1. amorphous InGaZnO4, O atom (bonded to 2 In and 1 Zn; to 3 In and 1 Zn without the defect; 3.54 Å from the defect) at interstitial H (charge +1; as a hydroxyl; nearest metals Zn at 2.4 Å, Ga at 2.5 Å, In at 2.8 Å, In at 2.9 Å and Zn at 2.9 Å): LAK on r2SCAN geometries (remark: such values missed their lab check; a learned potential made the glass; includes a lasting rearrangement of the glass) quadrupole coupling C_Q of ¹⁷O 1.79 MHz